First-principles data

RbCrF3 [I4/mcm]; DFT (PBE); formation energy -2.48 eV per atom
Al2VO3(OH)3 [Pmn2_1]; r2SCAN+U+rVV10; formation energy -2.36 eV per atom
Y2Mn2Fe15 [R-3m]; DFT (r2SCAN); formation energy 0.03 eV per atom
TlTeF5 [Pm]; DFT (PBEsol); formation energy -2.06 eV per atom
Ba3Mn2O5 [I2_13]; r2SCAN+U; formation energy -2.26 eV per atom
Mg2ZnN2 [C2/c]; DFT (r2SCAN); formation energy -0.59 eV per atom
Sr2PdWO6 [Fm-3m]; DFT (r2SCAN); formation energy -2.36 eV per atom
Ta5C2PS2 [P3m1]; DFT (r2SCAN); formation energy -0.93 eV per atom